Simulation summary

Formula, Functional, Shortest bond from adsorbate Ru to surface Si [Å], Shortest bond from adsorbate Ru to surface Ru [Å], Shortest bond from adsorbate O to surface Ru [Å], Longest Ru-O bond length within the adsorbate [Å], O-H bond length within the adsorbate [Å]
RuO(OH) adsorbed on Ru/Si-terminated CsCl-type RuSi(110), rev-vdW-DF2, 2.33, 2.72, 2.02, 2.02, 0.98